DFT results

Crystal & Symmetry & System & Theory & Remark & Result & lab value \\
\hline
Ca$_{3}$SiO & Imma, no. 74 & Cr$_{Ca}$ defect (10-fold site), 4.17% Cr & r²SCAN & - & total spin magnetic moment of the cell 4.075 μB; maximum site-projected spin moment 3.450 μB & - \\
Ga4Al2N3As2P & R3 & - & r²SCAN & - & heat of formation -0.43 eV per atom & - \\
ZrBrCl & P2$_{1}$/m, no. 11 & sheet, 1 layer & LDA & doubtful: it includes the strain energy of another functional's geometry & heat of formation -1.79 eV per atom & - \\
TiWCr2N2 & P4mm & - & PET-OMat-S (machine-learned potential) & - & frequency of the lowest Γ-point optical mode (negative values denote imaginary frequencies) 129.9 1/cm & - \\
L12 Fe$_{3}$Ge & - & As$_{Ge}$ defect, 1 in 8 & r²SCAN+rVV10 & - & near-Fermi-level density of states (DOS, window half-width ≈ 0.4 eV) 0.448 states/eV per atom; spin polarisation in the vicinity of the Fermi level -6.91 %; maximum site-projected spin moment 2.752 μB & - \\
Zr$_{2}$Ti$_{3}$Ir & R$\bar{3}$m, no. 166 & Hf$_{Ti}$ defect, 1 in 12 & r²SCAN & - & unit-cell parameter a 5.616 Å; cell parameter along the c axis 12.22 Å; mean dopant-site bond length (CN = 12) 2.972 Å; ΔV$_{atom}$/V$_{atom}$ 1.308 % & - \\
Y$_{3}$AuZn$_{2}$ & P$\bar{3}$m1, no. 164 & (11$\bar{2}$0)-oriented surface, 5.0 Å film & GGA-PBEsol & - & near-Fermi-level density of states (DOS, window half-width ≈ 0.2 eV) 1.162 states/eV per atom & - \\
Fr$_{2}$PdBr$_{6}$ & Fm$\bar{3}$m, no. 225 & Co$_{Pd}$ defect, 1 in 4 & DD-r²SCANH & doubtful & maximum site-projected spin moment 0.113 μB & - \\
CsVMo$_{2}$O$_{8}$ & - & (10-10) film, about 15 Å thick & GGA-PBEsol & - & net spin moment 0.16 μB per atom & - \\
Nb$_{2}$W$_{2}$S$_{5}$Te$_{3}$ & P3m1, no. 156 & Te$_{S}^{0}$ defect (site 5 of 5), 36-atom cell, from the pure elements & HSE06+D3(BJ) & doubtful: it includes the strain energy of another functional's geometry & defect formation enthalpy ΔH$_{f}$ 0.74 eV & - \\
SrMg$_{2}$As$_{2}$ & P$\bar{3}$m1, no. 164 & (10$\bar{1}$1)-oriented surface, 13.5 Å film & HISS & doubtful: it includes the strain energy of another functional's geometry & γ$_{surf}$ 0.54 J m⁻² & - \\
dicobalt arsenide & P$\bar{6}$2m, no. 189 & P$_{As}$ defect (site 1 of 2), 1 in 9 & r²SCAN & - & near-Fermi-level density of states (DOS, window half-width ≈ 0.4 eV) 0.669 states/eV per atom; spin polarisation in the vicinity of the Fermi level -32.26 %; total spin magnetic moment of the cell 16.86 μB; maximum site-projected spin moment 1.479 μB & - \\
Rb$_{2}$KAg$_{3}$C$_{6}$ & C2/m, no. 12 & - & r²SCAN & - & calculated density 3.242 g/cm3; average nearest-neighbor distance 1.916 Å; unit-cell parameter a 12.27 Å; unit cell dimension b 6.263 Å; cell parameter along the c axis 8.191 Å; ∠(a, c) of the conventional cell 99.74 ° & - \\
Al$_{8}$PAs$_{3}$Sb$_{4}$ & Pm, no. 6 & V$_{Al}^{0}$ defect (site 5 of 8), 32-atom cell & HSE06 & doubtful & theoretical widest gap in the density of states around E$_{F}$ 0.508 eV; total spin magnetic moment of the cell 0.500 μB; maximum site-projected spin moment 0.276 μB & - \\
Sr$_{2}$IrN$_{2}$ & I4/mmm, no. 139 & (001)-oriented surface, 6.2 Å film & r²SCAN & - & work function 1.36 eV & - \\
Zr3Si2 & P4/mbm & - & SG4 & - & heat of formation -1.01 eV per atom & formation enthalpy = -92 kcal/mol (tetragonal) \\
Sc2BiSbTe6 & Cm & - & LDA & doubtful: it includes the strain energy of another functional's geometry & heat of formation -0.68 eV per atom & - \\
Ba$_{4}$AgGe & C2/c, no. 15 & - & HISS & - & theoretical electronic band gap 0.00 eV & - \\
Pd2Co2Ni2SiGe2 & Pm & - & GGA-PBEsol & - & average volume per atom 12.4 A^3/atom & - \\
MgZnS2 & Cm & - & HSE06 & - & calculated density 3.001 g/cm3; average nearest-neighbor distance 2.376 Å; unit-cell parameter a 12.75 Å; unit cell dimension b 7.849 Å; cell parameter along the c axis 9.321 Å; ∠(a, c) of the conventional cell 133.1 ° & - \\
Al$_{2}$AsSb & R$\bar{3}$m, no. 166 & - & GGA-PBEsol & - & Debye temperature (elastic) 303.4 K & - \\
AlIn$_{2}$Se$_{3}$ & P1, no. 1 & - & TM & - & hole effective mass (harmonic mean over directions) 0.362 m₀ & - \\
YNiGe & Pnma, no. 62 & - & AM05 & - & near-Fermi-level density of states (DOS, window half-width ≈ 0.4 eV) 0.585 states/eV per atom & - \\
Cd$_{3}$Zn$_{2}$SeTe$_{4}$ & Imm2, no. 44 & (100)-oriented surface, 8.8 Å film & HSE06 & - & γ$_{surf}$ 0.23 J m⁻² & - \\